First-principles data

* tetragonal AlP [P4$_{2}$/mnm, no. 136]: SCAN+rVV10 ΔH$_{f}$ -0.66 eV/atom [experimental value: AlP (F-43m): formation enthalpy -166.5 kJ/mol (single crystal, 298 K)]
* tetragonal ordered Cd$_{0.5}$Zn$_{0.5}$PbAs$_{2}$ [I$\bar{4}$, no. 82]: HSE06 (remark: doubtful: it includes the strain energy of another functional's geometry) ΔH$_{f}$ -0.07 eV/atom
* Mn2C [I4/mcm]: PET-OMat-S (machine-learned potential) ΔH$_{f}$ 0.06 eV/atom
* cubic ordered Mg$_{0.25}$Zn$_{0.75}$S [P$\bar{4}$3m, no. 215]: r²SCAN ΔH$_{f}$ -1.14 eV/atom
* trigonal Al$_{2}$BP$_{2}$As [P3m1, no. 156]: PET-MAD-S 1.6+D3(BJ) (machine-learned potential) ΔH$_{f}$ -0.39 eV/atom
* In2Al2AsBi3 [P3m1]: vdW-DF3-opt1 ΔH$_{f}$ -0.01 eV/atom
* tetragonal ordered Sc$_{0.5}$Ga$_{0.25}$Al$_{0.25}$N [I$\bar{4}$, no. 82]: PET-OMat-S (machine-learned potential) ΔH$_{f}$ -1.26 eV/atom
* tetragonal NbRh$_{2}$Pt [P4/mmm, no. 123]: LAK ΔH$_{f}$ -0.63 eV/atom